Simulation summary

rhombohedral Sc4Ni3Ga in R-3m, no. 166 was studied in r²SCAN, where its elastic constant (C11) equals 176 GPa, its elastic constant (C12) equals 80.7 GPa, its elastic constant (C13) equals 69.2 GPa, its elastic constant (C33) equals 187 GPa, its elastic constant (C44) equals 47.0 GPa and its elastic constant (C14) equals -3.0 GPa. Within r²SCAN, monoclinic sodium hydrosulfide in P21/m, no. 11 is found to have an elastic constant (C46) of 2.9 GPa. monoclinic Co3AsO8 in C2/m, no. 12 was studied in r²SCAN+U, where its elastic constant (C46) equals 24.2 GPa. Within r²SCAN, CsCl-type IrGa in Pm-3m is found to have an elastic constant (C11) of 338 GPa, an elastic constant (C12) of 200 GPa and an elastic constant (C44) of 69.3 GPa. Within r²SCAN, hexagonal ZrFe4B in P6/mmm, no. 191 is found to have an elastic constant (C11) of 287 GPa, an elastic constant (C12) of 112 GPa, an elastic constant (C13) of 110 GPa, an elastic constant (C33) of 310 GPa and an elastic constant (C44) of 82.3 GPa. Within r²SCAN+rVV10, LaBr2Cl in P21/m is found to have an elastic constant (C46) of 1.1 GPa. orthorhombic Rb3SbS4 in Pnma, no. 62 was studied in r²SCAN+rVV10, where its elastic constant (C11) equals 33.1 GPa, its elastic constant (C12) equals 15.6 GPa, its elastic constant (C13) equals 10.0 GPa, its elastic constant (C22) equals 28.6 GPa, its elastic constant (C23) equals 11.0 GPa and its elastic constant (C33) equals 29.8 GPa. Within r²SCAN, tetragonal Hf2Pd3Cu in P4mm, no. 99 is found to have an elastic constant (C11) of 219 GPa, an elastic constant (C12) of 154 GPa, an elastic constant (C13) of 121 GPa, an elastic constant (C33) of 287 GPa, an elastic constant (C44) of 66.4 GPa and an elastic constant (C66) of 107 GPa. Within r²SCAN+rVV10, triclinic C11H9CuIN3O in P-1, no. 2 is found to have an elastic constant (C24) of 0.2 GPa, an elastic constant (C25) of 0.2 GPa, an elastic constant (C26) of -1.5 GPa, an elastic constant (C34) of -2.6 GPa, an elastic constant (C35) of 3.0 GPa and an elastic constant (C36) of -0.1 GPa. Within r²SCAN, tetragonal Fe4Co3Ir in P4/mmm, no. 123 is found to have an elastic constant (C11) of 372 GPa, an elastic constant (C12) of 82.9 GPa, an elastic constant (C13) of 164 GPa, an elastic constant (C33) of 301 GPa, an elastic constant (C44) of 144 GPa and an elastic constant (C66) of 65.8 GPa. Within r²SCAN+rVV10, monoclinic La3Te2S in C2/m, no. 12 is found to have an elastic constant (C46) of 26.6 GPa. orthorhombic Sr2BiAlSe5 in Cmc21, no. 36 was studied in r²SCAN+rVV10, where its elastic constant (C11) equals 94.6 GPa, its elastic constant (C12) equals 27.2 GPa, its elastic constant (C13) equals 32.3 GPa, its elastic constant (C22) equals 63.5 GPa, its elastic constant (C23) equals 34.1 GPa and its elastic constant (C33) equals 62.7 GPa. Within r²SCAN, monoclinic NaPr2RuO6 in P21/c, no. 14 is found to have an elastic constant (C11) of 193 GPa, an elastic constant (C12) of 101 GPa, an elastic constant (C13) of 76.1 GPa, an elastic constant (C22) of 189 GPa, an elastic constant (C23) of 85.5 GPa and an elastic constant (C33) of 203 GPa. Within r²SCAN+rVV10, C3H9N3O3 in P-1 is found to have an elastic constant (C44) of 1.8 GPa, an elastic constant (C55) of 2.0 GPa, an elastic constant (C66) of 14.8 GPa, an elastic constant (C14) of -0.3 GPa, an elastic constant (C15) of -0.1 GPa and an elastic constant (C16) of -1.0 GPa. Within r²SCAN+rVV10, triclinic C18H17NO in P-1, no. 2 is found to have an elastic constant (C45) of -1.1 GPa, an elastic constant (C46) of 0.5 GPa and an elastic constant (C56) of -0.1 GPa. tetragonal gadolinium nickel borocarbide in I4/mmm, no. 139 was studied in r²SCAN, where its elastic constant (C11) equals 300 GPa, its elastic constant (C12) equals 136 GPa, its elastic constant (C13) equals 144 GPa, its elastic constant (C33) equals 264 GPa, its elastic constant (C44) equals 66.2 GPa and its elastic constant (C66) equals 136 GPa.